According to BLYP, trigonal Ga8HfMn3 (P3m1) (external pressure of 1.5 GPa) has a net magnetization of 0.84 μB/atom.